Computed values

Task: estimate the r2SCAN meta-GGA result for the Ti4NbCN4 (001) surface in I4/mmm (t_film = 10.6 Å).
Answer: calculated bandgap 0.00 eV

Q: What does MS-PBEl give for the Pb3S2Br2 (001) surface in C2/m (t_film = 7.6 Å)?
A: The calculated bandgap is 2.00 eV.

Q: What does DFT (PBEsol) give for a slab model of the (10-10) surface of Ti2Sn (approximately 8 Å thick, with Ga on the outermost Sn sites)?
A: The calculated bandgap is 0.00 eV.

Q: What does HSE06 hybrid DFT give for the (101) surface of YPdAs2 in P4/nmm (11.1 Å film)?
A: The calculated bandgap is 0.00 eV.

Q: What does HSE03 give for the FePd2Ni6 (010) surface in C2/m (t_film = 7.1 Å)?
A: The calculated bandgap is 0.00 eV.

Task: estimate the r2SCAN meta-GGA result for Ag3Cu2 in P4/nmm.
Answer: calculated bandgap 0.00 eV

Task: estimate the HSE06 hybrid DFT result for the CaMg4Ag2 (001) surface in P42/mnm (t_film = 11.3 Å).
Answer: calculated bandgap 0.00 eV

Q: What does HSE06 hybrid DFT give for the HfTi2Ga2 (100) surface in P4/mbm (t_film = 3.6 Å)?
A: The calculated bandgap is 0.00 eV.